First-principles data

DFT-r2SCAN run on PdCoOSe [R3m] (remark: doubtful: it includes the strain energy of another functional's geometry) finished: formation energy = -0.43 eV per atom
rev-vdW-DF2 run on germanium telluride [P6₃/mmc] finished: formation energy = -0.04 eV per atom [measured: GeTe (R3m): formation enthalpy -7.8 kcal/mol (298 K)]
DFT-PBEsol run on Sr2ZnTeO6 [C2/m] finished: formation energy = -2.11 eV per atom
PBE+U run on KCoAlF6 [Imma] finished: formation energy = -3.23 eV per atom
DFT-PBE run on Ru₃AuAlB₇ [Pm] (remark: doubtful: it includes the strain energy of another functional's geometry) finished: formation energy = -0.02 eV per atom
PBE+D3(BJ) run on chromium(II) bromide [C2/m] (remark: not the ground state) finished: formation energy = -0.84 eV per atom [measured: formation enthalpy -302.1 kJ/mol, or -1.044 eV/atom (monoclinic, 298 K)]
DFT-r2SCAN run on Ga₂AlPAs₂ [Imm2] finished: formation energy = -0.54 eV per atom
DFT-r2SCAN run on GeNbCSn [P3m1] finished: formation energy = 0.63 eV per atom
PET-OMat-S (machine-learned potential) run on AlB2-type niobium diboride [P6/mmm] finished: formation energy = -0.69 eV per atom [measured: formation enthalpy -246.9 kJ/mol (hexagonal)]
DFT-PBE run on zinc-blende ScN [F-43m] finished: formation energy = -1.63 eV per atom [measured: ScN (Fm-3m): formation enthalpy -75 kcal/mol, or -1.63 eV/atom (298 K)]
DFT-r2SCAN run on TaNb2Si3C6 [P3m1] (remark: doubtful: it includes the strain energy of another functional's geometry) finished: formation energy = -0.13 eV per atom
DFT-PBE run on Sn₃Ge₄S₇ [C2/m] finished: formation energy = -0.29 eV per atom
rSCAN run on Ti₂V₂Si₃Ge [Pm] (remark: doubtful: it includes the strain energy of another functional's geometry) finished: formation energy = -0.53 eV per atom
WC run on Sb₄Se₃Te₃, sheet (remark: doubtful: it includes the strain energy of another functional's geometry) finished: formation energy = -0.17 eV per atom
PBE+D3 run on In₃GaS₄ [Cm] (remark: doubtful: it includes the strain energy of another functional's geometry) finished: formation energy = -0.64 eV per atom
SevenNet-0 (machine-learned potential) run on AlGaN₂ [C2/m] (remark: doubtful: it includes the strain energy of another functional's geometry) finished: formation energy = -0.54 eV per atom